Simulation summary

Task: estimate the MACE-MPA-0 (machine-learned potential) result for a neutral O vacancy (site 4 of 4) in ZrSi3O8 (P3) (36-atom cell, from the pure elements).
Answer: defect formation enthalpy ΔHf 5.77 eV

Task: estimate the PET-MAD-S 1.6 (machine-learned potential) result for neutral antisite titanium on the ruthenium sublattice (TiRu) (next to 2 Nb and 6 Ti) in Ru6NbTi5 (I4/mmm) (24-atom cell, from the pure elements).
Answer: defect formation enthalpy ΔHf 1.32 eV

Q: What does LAK give for a neutral oxygen monovacancy (VO) in Ge2N2O (Cm) (30-atom cell, from the pure elements) (remark: doubtful: it includes the strain energy of another functional's geometry)?
A: The defect formation enthalpy ΔHf is 3.54 eV.

Task: estimate the PBEsol result for a neutral Zn vacancy in PtAgCuZn (Pmm2) (32-atom cell, from the pure elements).
Answer: defect formation enthalpy ΔHf 1.38 eV

Task: estimate the r2SCAN result for a neutral calcium monovacancy (VCa) (11-fold site) in Ca3GeO (Imma) (30-atom cell, from the pure elements).
Answer: defect formation enthalpy ΔHf 2.27 eV

Q: What does PBEsol give for a neutral silicon monovacancy (VSi) (site 1 of 2) in Si2GeN4 (P21/m) (28-atom cell, from the pure elements)?
A: The defect formation enthalpy ΔHf is 11.91 eV.

Task: estimate the PBE result for a neutral silicon monovacancy (VSi) in MoSiC2 (P63mc) (32-atom cell, from the pure elements) (remark: doubtful: it includes the strain energy of another functional's geometry).
Answer: defect formation enthalpy ΔHf 3.91 eV

Q: What does LDA give for neutral antisite germanium on the carbon sublattice (GeC) in Ge5Si2C (P3m1) (under -0.5% of biaxial strain in the (0001) plane (on the ordered crystal's own axes), 32-atom cell, from the pure elements)?
A: The defect formation enthalpy ΔHf is -2.28 eV.